Computed values

DFT-r2SCAN predicts that NdZn5 [P6/mmm] has a DOS at E$_F$ of 0.32 per eV per atom. DFT-r2SCAN gives ScNiPt$_2$ [P4/mmm] a DOS at E$_F$ of 0.51 per eV per atom. DFT-r2SCAN gives TaCr2 [Fd-3m] a DOS at E$_F$ of 0.82 per eV per atom. DFT-r2SCAN predicts that Sc$_6$PtGe$_2$Se$_3$ [C2/m] has a DOS at E$_F$ of 0.44 per eV per atom.